When a C atom (in C5H2F6O2; bonded to 2 C and O) of reacted hexafluoroacetylacetone (enol) (turned into C6H5F6O2 (with CH3 from the slab, on Si)) on SiO$_{2}$(101) (α-cristobalite, OSiMe3: 2.4 nm⁻², OH: 2.4 nm⁻²) (surface coverage 0.61 nm⁻²) is calculated with PBEsol ΔSCF on r2SCAN+rVV10 geometries (remark: its lab check passed, but had no case like this; one of several forms of this termination; other products may be lower), the C 1s core ionization energy (relative to the vacuum level of the surface with no adsorbate, calibrated using one experimental peak) is 291.74 eV.
We ran r2SCAN+rVV10//rev-vdW-DF2 on the reaction H2* + O* → OH* + H* on Ru(10-15) (remark: not checked against measurements) and found that its reaction energy at infinite separation of the adsorbed species is -0.32 eV.
When an O atom (neighbours Ga at 1.96 Å (which has 5 O), In at 2.19 Å (6 O), In at 2.19 Å (5 O), In at 2.32 Å (7 O); 3.99 Å from the defect) at an O vacancy holding one H (charge -1; as H on metal; the missing O was bonded to 3 In and 1 Zn; nearest metals Ga at 1.7 Å, In at 1.7 Å, In at 2.5 Å, In at 2.9 Å and Zn at 3.2 Å) in amorphous multicomponent oxide with In, Ga and Zn cations in a mole ratio of 4:1:1 is calculated with r2SCAN ΔSCF (remark: not checked against measurements; a learned potential made the glass; metals trap two of the electrons, and in HSE06 such forms are almost never as stable as charge +1; without the cell's charged background, about 0.2 eV higher per unit of positive charge), the ΔBE(O 1s) relative to the O mean in the defect-free film is -0.44 eV.
When the tetragonal (P42/nmc) phase of HfO$_{2}$ doped with Ba on 3.12% of cation sites, with 1.56% of the O sites vacant for charge compensation (ε$_{xx}$ = ε$_{yy}$ = +3% referred to the polar phase's (111) plane, this phase's own lowest-energy orientation, one SQS realization, Hf$_{31}$BaO$_{63}$) is calculated with DFT-LDA (remark: the same calculation in r2SCAN+rVV10 missed its lab check; the tetragonal cell is distorted, and is tetragonal only on average), the mean static dielectric constant at fixed strain is 27.9, the out-of-plane static permittivity at fixed strain, fourfold axis about 55° from the film normal is 22.5, the lowest principal static dielectric constant at constant strain is 20.1, the middle principal static relative permittivity at fixed strain is 28.9 and the maximum principal static dielectric constant, strain-clamped is 34.7.
We ran B2GP-PLYP-D3(BJ)//ωB97X-D3(BJ) on the gas-phase dissociative ionization e⁻ + S(OH)(OEt) → S(OEt)⁺ + OH + 2 e⁻ (remark: not checked against measurements) and found that its reaction threshold energy from thermochemistry at 0 K is 11.58 eV.
We ran scalar-relativistic MP2 on the vanadium–arsenic neutral-atom pair in isolation (lowest state identified, atoms colliding head-on, vs. initial relative kinetic energy) (remark: not checked against measurements) and found that its apsis of the collision at 1 eV is 1.735 Å, its apsis of the collision at 3 eV is 1.648 Å, its apsis of the collision at 10 eV is 1.486 Å, its apsis of the collision at 30 eV is 1.269 Å, its apsis of the collision at 100 eV is 1.010 Å and its apsis of the collision at 300 eV is 0.771 Å.
When the gas-phase dissociative ionization e⁻ + TiCp(OH)2 → TiCp(OH) + OH⁺ + 2 e⁻ is calculated with r2SCAN-D4//ωB97X-D3(BJ) (remark: not checked against measurements), the reaction threshold energy from thermochemistry at 0 K is 17.89 eV.
When a vacant Al site at the (10-10)-oriented 180° domain wall in w-AlN (zigzag IDB* wall, defect charge q = -3, A$_{wall}$ = 93 Å² per defect, flat-wall switching path) is calculated with PBEsol on r2SCAN+rVV10 geometries (remark: not checked against measurements; uncorrected for its images' field, which can attract the wall), the E$_{b}$ (wall step through the defect, easier direction) is 1.452 eV, the activation energy of the single wall step that crosses the defect, taken in the harder direction is 2.407 eV, the maximum cumulative energy rise as the domain wall passes the defect, easier direction is 3.552 eV and the overall migration barrier of the domain wall past the defect in the harder direction is 3.697 eV.
We ran LAK on r2SCAN geometries on an In atom (bonded to 5 O at 2.06 to 2.26 Å) in InGaZnO$_{4}$ (amorphous) (non-defective cell, melt-quench realization 1) (remark: such values missed their lab check, which had only other elements; a learned potential made the glass) and found that its ¹¹⁵In quadrupolar coupling constant C_Q is 304 MHz.
When gaseous CrCl2⁻ (sextet, anion of: chromium dichloride) is calculated with ωB97X-D3(BJ), the harmonic normal-mode frequency no. 1 of 4 counted from the lowest is 76 cm-1, the harmonic normal-mode frequency no. 2 of 4 counted from the lowest is 80 cm-1, the harmonic normal-mode frequency no. 3 of 4 counted from the lowest is 257 cm-1 and the harmonic normal-mode frequency no. 4 of 4 counted from the lowest is 367 cm-1.
When the reaction Cl* + GeH4 → H* + GeH3Cl on 2×1-reconstructed Si(100) with both atoms of each dimer terminated by one Cl apiece (in-plane cell area 1.18 nm², pressure of the gas 10 Pa) is calculated with transition-state theory on rev-vdW-DF2//r2SCAN+rVV10 (remark: this method missed its lab check on sticking probabilities), the lg(r$_{net}$ / s⁻¹) per site, competing pathways excluded, T = 150 °C is -15.5, the lg(r$_{net}$ / s⁻¹) per site, competing pathways excluded, T = 250 °C is -12.2, the lg(r$_{net}$ / s⁻¹) per site, competing pathways excluded, T = 350 °C is -9.9 and the lg(r$_{net}$ / s⁻¹) per site, competing pathways excluded, T = 450 °C is -8.3.
We ran transition-state theory with Eckart tunneling on PW6B95-D3(BJ)//ωB97X-D3(BJ) on the gas-phase silylation RhH(CO)4 + SiH4 → Rh(SiH3)(CO)4 + H2 (remark: not checked against measurements) and found that its log₁₀ of the rate coefficient in cm³ molecule⁻¹ s⁻¹ at 100 °C in the high-pressure limit is -42.1, its log₁₀ of the rate coefficient in cm³ molecule⁻¹ s⁻¹ at 200 °C in the high-pressure limit is -36.1, its log₁₀ of the rate coefficient in cm³ molecule⁻¹ s⁻¹ at 300 °C in the high-pressure limit is -32.0 and its log₁₀ of the rate coefficient in cm³ molecule⁻¹ s⁻¹ at 400 °C in the high-pressure limit is -29.2.
We ran r²SCAN on Pca2₁ HfO$_{2}$ with In on 3.12% and Ta on 3.12% of the cation sites (relaxed lattice parameters and positions (zero stress), one Hf$_{30}$InTaO$_{64}$ SQS, no configurational averaging) (remark: not checked against measurements) and found that its calculated band gap E$_{g}$ (counting any defect levels) is 4.23 eV.
When N_Se point defect in 1L Janus WSSe (2H), free-standing is calculated with HSE, the stable defect charge q (E$_{F}$ = midgap) is -1 e, the highest stable charge state is 0.00 e and the most negative stable charge state is -1 e.
We ran RPBE ΔSCF on r2SCAN+rVV10 geometries on an O atom (bonded to 2 O) of intact adsorbed O3 on Ir(111) with a quarter monolayer of O adsorbed at fcc hollows in a (2×2) pattern (surface coverage 0.98 nm⁻²) (remark: not checked against measurements; at best metastable, as a reacted form is lower) and found that its core-level O 1s binding-energy shift (relative to O bonded to 2 O in gaseous O3, after adding the adsorbate-free surface's work function) is -8.91 eV.
We ran optB88-vdW//rev-vdW-DF2 on CH$_{3}$CH$_{2}$CH$_{2}$* → CH$_{3}$CHCH$_{2}$* + H* on the Al-terminated Al$_{3}$Ti(110) surface (remark: the same calculation in rev-vdW-DF2 missed its lab check) and found that its activation energy from the adsorbed reactant is 1.18 eV.
We ran HSE on an O vacancy near the interface of SiO$_{2}$ on the ±c polar faces of 4H-SiC (amorphous SiO$_{2}$ on 4H-SiC(000-1) (C face), interface no. 2, 2.5 Å from the interface into the SiO$_{2}$, site with 2 Si nearest neighbours) (remark: one site in one model; one charge is only metastable; this method missed its lab check; includes rebonding) and found that its vertical transition level for charge +1 to 0 above the VBM of 4H-SiC is 1.93 eV, its Franck-Condon shift in the final state of the +1 → 0 charge transition is 2.00 eV and its mass-weighted displacement ΔQ between charge states +1 and 0 is 5.1 amu^½ Å.
We ran transition-state theory on optB88-vdW//r2SCAN+rVV10 on the reaction O-H* + MoOCl4 → O-MoOCl3* + HCl on TiN(111), with a full layer of O in the places of the next N, and H on one O in three (0.93 nm² cell, gas at 10 Pa) (remark: not checked against measurements; with estimated vibrations) and found that its Arrhenius-form activation energy for release of the gaseous product from the surface at 250 °C is 0.46 eV and its log10 of the first-order rate constant for desorption of the gaseous product in s⁻¹ at 250 °C is 10.5.
We ran rev-vdW-DF2 on the reaction tmm* → CH2C(CH)CH2* + H* on Al-terminated θ-CuAl2(001) (tmm: trimethylenemethane) (remark: this method missed its lab check; the surface itself rearranges) and found that its activation energy from the adsorbed reactant is 1.88 eV.
When initially bare GaN(10-10), after adsorbing 9.1 HF per nm² (0.99 nm² cell) is calculated with r2SCAN+rVV10 (remark: a rebuilt layer, which a real surface needn't reach), the mean Bader charge before modification of surface Ga bonded to 1 F of the added atoms is 1.60 e, the mean net atomic charge (Bader) after modification, surface Ga with 1 added F neighbours is 1.79 e, the average backbond length to N before the modification for surface Ga bound to 1 of the added F (intact backbonds only) is 1.895 Å and the mean bond distance from surface Ga carrying 1 added F to its back-bonded N neighbors, intact bonds, after modification is 1.924 Å.
When an F atom (in ClF; bonded to Cl) of reacted ClF3 (split into ClF (on O) and 2 × F (on Hf)) on bare, unpassivated (-111) surface of the monoclinic polymorph of HfO$_{2}$ (surface coverage 0.76 nm⁻²) is calculated with r2SCAN+rVV10 (remark: other products may be lower), the length of the F–Cl bond is 1.67 Å and the perpendicular height above the outermost heavy atom of the adsorbate-free substrate is 3.1 Å.
When dissociative electron attachment to gas-phase GaI$_{3}$ yielding GaI$_{2}$⁻ + I is calculated with PBE0-D3(BJ)//ωB97X-D3(BJ) (remark: not checked against measurements), the reaction threshold energy from thermochemistry at 0 K is -0.30 eV.
When the gas-phase ligand exchange SiCl4 + SiH3N(CH3)2 → SiCl3N(CH3)2 + SiH3Cl is calculated with PBE0-D3(BJ)//ωB97X-D3(BJ) (remark: not checked against measurements), the enthalpy change of the reaction at 298 K is -31.4 kJ mol⁻¹.
When the gas-phase reaction Fe(CO)4(N2) → Fe(CO)4 + N2 is calculated with PBE0-D3(BJ) (remark: this method missed its lab check; a ground state's spin is unsure), the enthalpy of bond dissociation at 298 K is 50.2 kJ mol⁻¹ and the ΔS of reaction at T = 298 K and p = 1 bar is 171 J/(mol K).
When La2Rh2In in P4/mbm (r2SCAN structure) is calculated with r2SCAN with spin–orbit coupling + Boltzmann transport with a constant mean free path (remark: not checked against measurements), the transverse orbital magnetoresistance ratio averaged over three axes for field times mean free path of 100 T nm is 3.2 %, the transverse orbital magnetoresistance ratio averaged over three axes for field times mean free path of 1000 T nm is 86 %, the longitudinal Lorentz-force magnetoresistance Δρ/ρ$_{0}$ (three-axis mean, B × mean free path = 100 T nm) is 0.72 % and the longitudinal Lorentz-force magnetoresistance Δρ/ρ$_{0}$ (three-axis mean, B × mean free path = 1000 T nm) is 14 %.
When cleavage fracture on (110) planes in lithium fluoride in Fm-3m (cleaved with a step, in-plane cell dimensions 3.99 × 5.64 Å) is calculated with HSE06 on r2SCAN geometries (remark: not checked against measurements), the Griffith work of fracture after relaxation (both fracture surfaces together, lowest-energy structure identified by r2SCAN) is 1.129 J/m2.
We ran LDA on r2SCAN+rVV10 geometries on a vacuum-separated Hf$_{0.5}$Zr$_{0.5}$O$_{2}$ (100) slab containing 6 cation planes and constructed from the non-centrosymmetric orthorhombic structure (space group Pca2_1) (polar axis c, Hf and Zr in alternate planes, 1×2 cell, bare, doped with 2 N for O and 1 O vacancy per 51 Å² cell, dopants in the outermost cation layer at the face with the lower vacuum level before doping) (remark: the same calculation in r2SCAN+rVV10 missed its lab check; the doped film is only metastable; the doped film is only metastable with the dopants in the middle) and found that its dopant segregation energy with respect to the film centre (negative if favourable) is -0.339 eV per N.
We ran r2SCAN+rVV10 on yttrium-substituted ZrO$_{2}$ in the ferroelectric o-phase (Pca21) with a cation doping level of 6.25%, a compensating vacancy concentration of 1.56% of O sites and sequential dopant filling of adjacent (001) cation layers (Zr$_{30}$Y$_{2}$O$_{63}$ cell at zero stress, coherent polarization reversal along the Pbcm pathway, O ions moving across the cation planes) (remark: not checked against measurements) and found that its polarization switching barrier is 141.4 meV per formula unit, its energy of the switched state referenced to the as-built state, dopants staying on the same sites is -0.1 meV per formula unit and its switched charge density along c divided by two (P$_{s}$) is 71.1 μC cm⁻².
We ran r2SCAN+rVV10 on the Ag(001)/P4mm-KNbO$_{3}$(001)/Ag(001) junction in short circuit (17 cation planes thick, ending in NbO2, fcc Ag strained to fit the film, abrupt single-domain model, polarity named as it started, at the interface that the polarization points away from) (remark: not checked against measurements; the film lost most of its polarization as it relaxed) and found that its film–electrode spacing, measured from the outermost cations to the first electrode plane is 2.72 Å, its buckling of the first electrode layer is 0.00 Å, its areal Bader charge density of the nearer half of the electrode is 0.64 e/nm², its mean O Bader charge (outermost O sites of the film) is -1.22 e and its greatest out-of-plane protrusion of the film's O atoms past its interfacial cation layer is 0.24 Å.
When the gas-phase ion-pair formation e⁻ + AlMe(NMe3) → Al(NMe3)⁺ + CH3⁻ + e⁻ is calculated with PBE0-D3(BJ)//ωB97X-D3(BJ) (remark: not checked against measurements), the reaction threshold energy from thermochemistry at 0 K is 7.62 eV.
We ran r2SCAN ΔSCF on r2SCAN+rVV10 geometries on an S atom (in CH3S; bonded to C, and to 3 Mo of the surface) of reacted MeSH (split into CH3S (on Mo) and H (on Mo)) on O-covered Mo(110) (0.50 ML, threefold sites, 2×1) (surface coverage 0.89 nm⁻²) (remark: not checked against measurements; other products may be lower) and found that its core-level S 2p3/2 binding-energy shift (relative to S bonded to H and C in gaseous MeSH, after adding the adsorbate-free surface's work function) is -2.07 eV, its initial-state part of the S 2p3/2 shift (relative to S bonded to H and C in gaseous MeSH, after adding the adsorbate-free surface's work function) is 1.73 eV and its final-state (screening) part of the S 2p3/2 shift (relative to S bonded to H and C in gaseous MeSH, after adding the adsorbate-free surface's work function) is -3.80 eV.
When the ionizing collision of an electron with a free IrS molecule yielding Ir + S⁺ + 2e is calculated with ωB97M-V//ωB97X-D3(BJ) (remark: not checked against measurements; includes a large, rough spin-orbit shift), the reaction threshold energy from thermochemistry at 0 K is 14.44 eV.